ordered Sc2Mg0.5Zn0.5Ga (P4/mmm) by DFT (LDA) (remark: doubtful: it includes the strain energy of another functional's geometry) → enthalpy of mixing ΔH_mix from the Fm-3m end members Sc2ZnGa and Sc2MgGa 0.833 meV atom⁻¹
Na3GaF6 (R-3), neutral Na vacancy (site 1 of 2), 30-atom cell by r2SCAN+rVV10 → M_tot per cell 1 μB, maximum spin magnetic moment on a single atom 0.112 μB